Computed values

We ran MACE-MPA-0 (machine-learned potential) on Hf₂TiAu₉ intermetallic in #164 and found that its bulk elastic modulus is 135 GPa.
We ran PBEsol on the gold indium gallium telluride Au₂InGaTe₄ in #121 and found that its bulk elastic modulus is 52 GPa.
When TaRu₃Al₂ intermetallic in #65 is calculated with PBEsol, the bulk elastic modulus is 242 GPa.
We ran PET-OMAD-S (machine-learned potential) on Ti₃Mo₂ intermetallic in #139 and found that its bulk elastic modulus is 138 GPa.
When CaMgAl intermetallic in #74 is calculated with HISS, the bulk elastic modulus is 41 GPa.
We ran PBEsol on TiTaWAl in F-43m and found that its bulk elastic modulus is 191 GPa.
We ran PBEsol on BaPdLiGa intermetallic in #160 and found that its bulk elastic modulus is 43 GPa.
We ran PET-MAD-S 1.6 (machine-learned potential) on In₂GaAsBi₂ in #119 and found that its bulk elastic modulus is 43 GPa.
When the cesium lead antimonide Cs₂PbSb₂ in #72 is calculated with PBEsol, the bulk elastic modulus is 13 GPa.
When HfO2 in P42/nmc is calculated with r2SCAN, the bulk elastic modulus is 206 GPa. When HfO2 (PbCl2 type, Pnma) is measured, the bulk modulus is 340 GPa.
When Ba₂LaAu intermetallic in #123 is calculated with PET-MAD-S 1.6 (machine-learned potential), the bulk elastic modulus is 21 GPa.
We ran PET-MAD-S 1.6 (machine-learned potential) on BaPdLiIn in R3m and found that its bulk elastic modulus is 36 GPa.
We ran PBEsol on Ga8P4As3Sb in P3m1 and found that its bulk elastic modulus is 72 GPa.
When ScRu₂GeP in #107 is calculated with PET-MAD-S 1.6 (machine-learned potential), the bulk elastic modulus is 154 GPa.
We ran PET-OMAD-S (machine-learned potential) on anatase titanium(IV) oxide and found that its bulk elastic modulus is 190 GPa. Experimentally, TiO2 (I41/amd) has a bulk modulus of 183 GPa (anatase).
When Sn₃SiGe₃C₃ in #8 is calculated with MACE-MPA-0 (machine-learned potential), the bulk elastic modulus is 79 GPa.